DFT results

Si monovacancy near the interface between Si<sub>3</sub>N<sub>4</sub> and Si(001), at a depth of 3.8 Å in the Si from interface 1 by DFT-r2SCAN (remark: one site in one model; one charge is only metastable; includes a wider rearrangement of the stack; the same calculation in HSE06 missed its lab check) => Fermi energy relative to the Si VBM at which charge states +2 and +1 are equally stable -0.04 eV